Calculated properties

## amorphous-phase Ga₂O₃, Ga atom (bonded to 4 O; 2.60 Å from the defect) at interstitial H (charge -1; as H on metal; nearest metals Ga at 1.5 Å, Ga at 2.6 Å, Ga at 3.4 Å, Ga at 3.4 Å and Ga at 3.5 Å)
HSE06 on r2SCAN geometries results
remark: such values missed their lab check; a learned potential made the glass; usually not the lowest form at this charge
quadrupole coupling C_Q of ⁷¹Ga: -20.4 MHz

## amorphous indium-gallium oxide (1:2 In:Ga), Ga atom (bonded to 5 O; 2.58 Å from the defect) at interstitial H (charge -1; as a hydroxyl; nearest metals Ga at 2.4 Å, Ga at 2.6 Å, In at 2.6 Å, Ga at 2.7 Å and In at 3.0 Å)
LAK on r2SCAN geometries results
remark: such values missed their lab check; a learned potential made the glass; metals trap two of the electrons, and in HSE06 such forms are almost never as stable as charge +1
quadrupole coupling C_Q of ⁷¹Ga: 24.4 MHz

## amorphous In-Ga oxide (In:Ga = 1:5), Ga atom (with a share of the trapped electrons; neighbours O at 1.86, 1.90 and 1.99 Å; nearest metal Ga at 2.41 Å; 3.02 Å from the defect) at interstitial H (charge -1; as a hydroxyl; nearest metals Ga at 2.6 Å, Ga at 2.7 Å, Ga at 2.8 Å, Ga at 2.9 Å and Ga at 3.0 Å)
HSE06 on r2SCAN geometries results
remark: such values missed their lab check; a learned potential made the glass; metals trap two of the electrons, and in HSE06 such forms are almost never as stable as charge +1; includes a lasting rearrangement of the glass
quadrupole coupling C_Q of ⁷¹Ga: -27.0 MHz
field-gradient asymmetry η: 0.79

## amorphous gallium-zinc oxide (2:1 Ga:Zn), Ga atom (bonded to 5 O; 2.51 Å from the defect) at an O vacancy holding one H (charge +1; as H on metal; the missing O was bonded to 3 Ga; nearest metals Ga at 1.6 Å, Ga at 2.7 Å, Ga at 3.2 Å, Ga at 3.4 Å and Zn at 3.4 Å)
LAK on r2SCAN geometries results
remark: such values missed their lab check; a learned potential made the glass
quadrupole coupling C_Q of ⁷¹Ga: 24.4 MHz

## amorphous indium gallium zinc oxide with an atomic ratio of In:Ga:Zn = 1:3:6, Ga atom (bonded to 4 O at 1.80 to 1.87 Å), undefected host, quenched structure no. 8
r2SCAN with semicore states results
remark: such values missed their lab check; a learned potential made the glass
quadrupole coupling C_Q of ⁷¹Ga: 28.7 MHz

## amorphous Ga-Zn oxide (Ga:Zn = 1:1), Ga atom (bonded to 4 O; 3.58 Å from the defect) at an O vacancy holding one H (charge +1; as H on metal; the missing O was bonded to 2 Ga and 1 Zn; nearest metals Zn at 1.9 Å, Ga at 2.0 Å, Ga at 3.1 Å, Zn at 3.3 Å and Zn at 3.5 Å)
HSE06 on r2SCAN geometries results
remark: such values missed their lab check; a learned potential made the glass
quadrupole coupling C_Q of ⁷¹Ga: 19.4 MHz

## amorphous In-Ga-Zn oxide (In:Ga:Zn = 1:4:1), Ga atom (bonded to 4 O; 3.38 Å from the defect) at an O vacancy holding one H (charge +1; as H on metal; the missing O was bonded to 1 In and 2 Ga; nearest metals Ga at 2.1 Å, In at 2.5 Å, Ga at 2.6 Å, Ga at 3.2 Å and Ga at 3.4 Å)
r2SCAN meta-GGA results
remark: such values missed their lab check; a learned potential made the glass
quadrupole coupling C_Q of ⁷¹Ga: 13.9 MHz
field-gradient asymmetry η: 0.03

## amorphous In-Ga oxide (In:Ga = 1:1), Ga atom (neighbours O at 1.86, 1.87, 2.00 and 2.03 Å; H at 1.65 Å; nearest metal In at 3.05 Å; 1.65 Å from the defect) at an O vacancy holding one H (charge +1; as H on metal; the missing O was bonded to 1 In and 2 Ga; nearest metals Ga at 1.9 Å, In at 2.2 Å, Ga at 2.4 Å, Ga at 2.9 Å and Ga at 3.5 Å)
r2SCAN meta-GGA results
remark: such values missed their lab check; a learned potential made the glass
quadrupole coupling C_Q of ⁷¹Ga: 19.4 MHz
field-gradient asymmetry η: 0.76

## amorphous In-Ga-Zn oxide (In:Ga:Zn = 2:3:1), Ga atom (bonded to 4 O at 1.81 to 1.87 Å), defect-free, quenched sample 8
LAK on r2SCAN geometries results
remark: such values missed their lab check; a learned potential made the glass
quadrupole coupling C_Q of ⁷¹Ga: -11.1 MHz

## amorphous gallium-zinc oxide (5:1 Ga:Zn), Ga atom (bonded to 4 O; 2.63 Å from the defect) at an O vacancy (charge +2; the missing O was bonded to 3 Ga; nearest metals Ga at 1.9 Å, Ga at 2.6 Å, Ga at 2.8 Å, Ga at 3.0 Å and Ga at 3.0 Å)
LAK on r2SCAN geometries results
remark: such values missed their lab check; a learned potential made the glass; includes a lasting rearrangement of the glass
quadrupole coupling C_Q of ⁷¹Ga: 24.7 MHz

## amorphous indium gallium zinc oxide with an atomic ratio of In:Ga:Zn = 3:2:1, Ga atom (neighbours O at 1.83, 1.89, 1.95 and 2.08 Å; H at 1.79 Å; nearest metal In at 3.06 Å; 1.79 Å from the defect) at an O vacancy holding one H (charge +1; as H on metal; the missing O was bonded to 1 In, 1 Ga and 1 Zn; nearest metals Ga at 1.8 Å, In at 2.1 Å, Zn at 2.3 Å, Ga at 3.1 Å and In at 3.7 Å)
HSE06 on r2SCAN geometries results
remark: such values missed their lab check; a learned potential made the glass
quadrupole coupling C_Q of ⁷¹Ga: -9.7 MHz
field-gradient asymmetry η: 0.87

## amorphous indium-gallium oxide (2:1 In:Ga), Ga atom (bonded to 4 O; 1.99 Å from the defect) at an O vacancy (charge 0; the missing O was bonded to 2 In and 1 Ga; nearest metals In at 1.7 Å, In at 1.9 Å, Ga at 2.0 Å, In at 3.6 Å and In at 3.8 Å)
HSE06 on r2SCAN geometries results
remark: such values missed their lab check; a learned potential made the glass
quadrupole coupling C_Q of ⁷¹Ga: 23.4 MHz